DFT results

amorphous SiO2 with 4.1 OH/nm², band of the bend of OH bonded to Si (the lower in wavenumber of 2 such; 2 modes per cell) at the reacting site after the step O-H* + SiMe3(OEt) → O-SiMe2(OEt)* + CH4, 1.5 nm² cell by r2SCAN+rVV10 (remark: such values missed their lab check in r2SCAN+rVV10; one small patch, and a learned potential made the glass; the product may have lower forms) => intensity-weighted band center in the harmonic approximation 1079 cm⁻¹
non-crystalline In2O3, O atom (bonded to 4 In; 3.44 Å from the defect) at interstitial H (charge -1; as a hydroxyl; nearest metals In at 2.5 Å, In at 2.6 Å, In at 2.8 Å, In at 2.9 Å and In at 3.3 Å) by r2SCAN (remark: such values missed their lab check; a learned potential made the glass; it may ionize in a larger cell; metals trap two of the electrons, and in HSE06 such forms are almost never as stable as charge +1) => ¹⁷O NMR quadrupolar coupling parameter C_Q 1.32 MHz, quadrupolar asymmetry 0.36